DFT results

Formula  Theory  Remark  Adsorption energy relative to the free atom (negative = bound) [eV]
Ru monomer on Cu(111) with a quarter of the first-layer atoms replaced by Si  r2SCAN+rVV10  this method missed its lab check on metal adatoms; functionals disagree on its spin; the added element's arrangement is assumed  -4.057
single Ag adatom on Si(100)-(2×1):H (1 H per Si dimer atom)  DFT-PBEsol  the same calculation in r2SCAN+rVV10 missed its lab check on metal adatoms; it lies within the top layers, so is no ordinary adatom  -1.508
isolated Mo adatom on Mo(110) with 0.25 ML of In substituted into the surface layer  DFT-PBEsol  the same calculation in r2SCAN+rVV10 missed its lab check on metal adatoms; the added element's arrangement is assumed  -5.650
a single Ru adatom on Co(0001) with Ru in a quarter of its top layer  r2SCAN+rVV10  this method missed its lab check on metal adatoms; the added element's arrangement is assumed  -5.075